WC run on Y₄RuNi₃ (space group P4/mmm, no. 123) finished: density of states within about 0.2 eV of the Fermi level = 0.562 states/eV per atom